Simulation summary

- La₃GaSn₂ [Pnma]: r2SCAN meta-GGA volume 31 Å³/atom